DFT results

Task: estimate the r2SCAN result for In2TeS4 (space group #87).
Answer: formation energy -0.50 eV/atom

Q: What does r2SCAN+rVV10 give for SrB4O7 (space group Pmn21)?
A: The formation energy is -2.88 eV/atom.
Experimentally, it has a formation enthalpy of -2.8783 eV/atom (orthorhombic, 298 K).

Task: estimate the vdW-DF3-opt2 result for intermetallic In2Sn (space group #12).
Answer: formation energy 0.01 eV/atom

Q: What does r2SCAN+rVV10 give for intermetallic PrNi2Bi2 (space group #129)?
A: The formation energy is -0.38 eV/atom.

Task: estimate the r2SCAN+U result for Na3Cu2FeO6 (space group C2/m).
Answer: formation energy -1.33 eV/atom

Task: estimate the r2SCANh result for Cu2BeGeTe4 (space group I-4).
Answer: formation energy -0.25 eV/atom

Task: estimate the r2SCAN result for intermetallic Sm3Co6Sn5 (space group #71).
Answer: formation energy -0.34 eV/atom

Q: What does r2SCAN give for the calcium nickel arsenide Ca3Ni4As4 (space group #71)?
A: The formation energy is -0.83 eV/atom.